DFT results

At the GGA-PBE level, an isolated sheet of Bi₂Te₃ (+0.5% in-plane biaxial strain) shows a conduction band minimum below the vacuum level of 4.57 eV. According to DFT-LDA, an isolated sheet of GeBiSbS₄ (+2% in-plane biaxial strain) (remark: doubtful) has a conduction band minimum below the vacuum level of 5.33 eV. According to GGA-PBE, an isolated sheet of Bi₂S₃ has a conduction band minimum below the vacuum level of 5.37 eV. At the GGA-PBEsol level, a sheet of PbSe (-2% biaxial strain in its plane) shows a conduction band minimum below the vacuum level of 3.15 eV. According to HSE03, an isolated sheet of MoO₃ (+1% in-plane uniaxial strain perpendicular to the shortest lattice vector, other dimensions fixed) has a conduction band minimum below the vacuum level of 6.42 eV. According to GGA-PBE, an isolated sheet of As₂SeS₂ (-1% in-plane biaxial strain) has a conduction band minimum below the vacuum level of 3.70 eV. At the revPBE level, an isolated sheet of ordered AlSe₀.₅S₀.₅ (+6% in-plane biaxial strain) shows a conduction band minimum below the vacuum level of 3.77 eV. According to GGA-PBE, an isolated sheet of ordered Hf₀.₅Zr₀.₅SSe (+0.75% in-plane biaxial strain) has a conduction band minimum below the vacuum level of 5.15 eV.